Crystal	Case	Functional	Count of tail torsion angles in the gauche state [per cell]	avg. no. of bonds to substrate [per molecule]	Average length of the bonds between the molecule's oxygen and surface copper [Å]
bare Cu(111) surface	ordered monolayer of the carboxylic acid C13H23F3O2 (R-COOH → RCOO* + ½ H2, R = 12,12,12-trifluorododecyl), 3.64 molecules per nm², 1 per cell	rev-vdW-DF2	0	2	2.00